Calculated properties

According to LAK on r2SCAN geometries, an O atom (bonded to 1 In and 2 Ga; 2.99 Å from the defect) at an O vacancy (charge 0; the missing O was bonded to 3 Ga; nearest metals Ga at 1.4 Å, Ga at 1.9 Å, Ga at 2.3 Å, In at 3.4 Å and Ga at 3.7 Å) in non-crystalline In-Ga oxide of metal composition In:Ga = 1:1 (remark: such values missed their lab check; a learned potential made the glass) has a ¹⁷O NMR quadrupolar coupling parameter C_Q of 4.48 MHz.

According to LAK on r2SCAN geometries, an O atom (bonded to 2 Ga and 1 Zn; 3.01 Å from the defect) at an O vacancy holding one H (charge +1; as H on metal; the missing O was bonded to 3 Ga; nearest metals Ga at 1.7 Å, Ga at 2.3 Å, Ga at 2.5 Å, Ga at 2.9 Å and Ga at 3.3 Å) in non-crystalline Ga-Zn oxide of metal composition Ga:Zn = 5:1 (remark: such values missed their lab check; a learned potential made the glass) has a ¹⁷O NMR quadrupolar coupling parameter C_Q of 5.11 MHz.

According to HSE06 on r2SCAN geometries, an O atom (bonded to 3 In and 1 Ga; 2.97 Å from the defect) at interstitial H (charge -1; as a hydroxyl; nearest metals In at 2.4 Å, Ga at 2.6 Å, In at 2.6 Å, In at 2.7 Å and In at 2.8 Å) in amorphous In-Ga oxide (In:Ga = 3:1) (remark: such values missed their lab check; a learned potential made the glass; it may ionize in a larger cell; metals trap two of the electrons, and in HSE06 such forms are almost never as stable as charge +1) has a ¹⁷O NMR quadrupolar coupling parameter C_Q of -2.53 MHz.

According to r²SCAN, an O atom (bonded to 4 Zn at 1.93 to 2.08 Å) in non-crystalline Ga-Zn oxide of metal composition Ga:Zn = 1:5 (non-defective cell, melt-quench realization 4) (remark: such values missed their lab check; a learned potential made the glass) has a ¹⁷O NMR quadrupolar coupling parameter C_Q of 3.88 MHz and an asymmetry ηQ of the quadrupole coupling tensor of 0.83.

At the r²SCAN level, an O atom (bonded to 1 In and 2 Ga at 1.90 to 2.08 Å) in amorphous mixed oxide of indium, gallium and zinc in the atomic proportions 1:4:1 (non-defective cell, melt-quench realization 5) (remark: such values missed their lab check; a learned potential made the glass) shows a ¹⁷O NMR quadrupolar coupling parameter C_Q of 5.53 MHz and an asymmetry ηQ of the quadrupole coupling tensor of 0.05.

According to r²SCAN, an O atom (bonded to 2 Ga and 1 Zn; 3.43 Å from the defect) at interstitial H (charge -1; as a hydroxyl; nearest metals Ga at 2.5 Å, Ga at 2.6 Å, Ga at 2.6 Å, In at 2.8 Å and In at 2.8 Å) in amorphous mixed oxide of indium, gallium and zinc in the atomic proportions 3:2:1 (remark: such values missed their lab check; a learned potential made the glass; it may ionize in a larger cell; metals trap two of the electrons, and in HSE06 such forms are almost never as stable as charge +1; includes a lasting rearrangement of the glass; the sign means little, as η is near 1) has a ¹⁷O NMR quadrupolar coupling parameter C_Q of 4.70 MHz and an asymmetry ηQ of the quadrupole coupling tensor of 0.94.

At the LAK on r2SCAN geometries level, an O atom (bonded to 2 Ga and 1 Zn; 3.81 Å from the defect) at an O vacancy (charge +2; the missing O was bonded to 1 Ga and 2 Zn; nearest metals Zn at 2.1 Å, Zn at 2.1 Å, Ga at 2.5 Å, Zn at 2.9 Å and Zn at 3.3 Å) in non-crystalline Ga-Zn oxide of metal composition Ga:Zn = 1:2 (remark: such values missed their lab check; a learned potential made the glass; includes a lasting rearrangement of the glass) shows a ¹⁷O NMR quadrupolar coupling parameter C_Q of 5.12 MHz.

According to r²SCAN, an O atom (bonded to 1 In and 4 Zn at 1.96 to 2.46 Å) in non-crystalline In-Zn oxide of metal composition In:Zn = 1:2 (non-defective cell, melt-quench realization 3) (remark: such values missed their lab check; a learned potential made the glass) has a ¹⁷O NMR quadrupolar coupling parameter C_Q of 1.30 MHz and an asymmetry ηQ of the quadrupole coupling tensor of 0.67.

According to LAK on r2SCAN geometries, an O atom (bonded to 2 In and 1 Ga; 3.60 Å from the defect) at an O vacancy with one H 2.1 Å away (charge -1; as H on metal; the missing O was bonded to 2 In and 1 Ga; the metals nearest to the vacant site are Ga at 1.5 Å, In at 1.7 Å, In at 2.3 Å, Ga at 3.8 Å and In at 3.9 Å) in amorphous In-Ga-Zn oxide (In:Ga:Zn = 2:1:1) (remark: such values missed their lab check; a learned potential made the glass; metals trap two of the electrons, and in HSE06 such forms are almost never as stable as charge +1) has a ¹⁷O NMR quadrupolar coupling parameter C_Q of 3.47 MHz.

At the HSE06 on r2SCAN geometries level, an O atom (bonded to 2 In and 2 Zn; 3.76 Å from the defect) at interstitial H (charge +1; as a hydroxyl; nearest metals Zn at 2.3 Å, Zn at 2.4 Å, In at 2.6 Å, In at 2.8 Å and In at 2.9 Å) in non-crystalline In-Zn oxide of metal composition In:Zn = 1:3 (remark: such values missed their lab check; a learned potential made the glass; the sign means little, as η is near 1) shows a ¹⁷O NMR quadrupolar coupling parameter C_Q of 2.68 MHz.

According to r²SCAN, an O atom (bonded to 1 In, 1 Ga and 2 Zn; 2.61 Å from the defect) at interstitial H (charge -1; as H on metal; nearest metals Zn at 1.6 Å, Zn at 1.8 Å, Zn at 2.6 Å, Ga at 2.9 Å and Ga at 3.4 Å) in amorphous mixed oxide of indium, gallium and zinc in the atomic proportions 1:3:6 (remark: such values missed their lab check; a learned potential made the glass; usually not the lowest form at this charge; includes a lasting rearrangement of the glass) has a ¹⁷O NMR quadrupolar coupling parameter C_Q of 2.46 MHz and an asymmetry ηQ of the quadrupole coupling tensor of 0.20.

At the HSE06 on r2SCAN geometries level, an O atom (bonded to 2 In and 2 Zn; 2.85 Å from the defect) at an O vacancy holding two H (charge 0; as two H on metals; the missing O was bonded to 1 In and 2 Zn; nearest metals Zn at 1.9 Å, In at 2.1 Å, Zn at 2.1 Å, Zn at 2.8 Å and Zn at 3.0 Å) in amorphous In-Ga-Zn oxide (In:Ga:Zn = 5:1:6) (remark: such values missed their lab check; a learned potential made the glass; includes a lasting rearrangement of the glass) shows a ¹⁷O NMR quadrupolar coupling parameter C_Q of 2.51 MHz.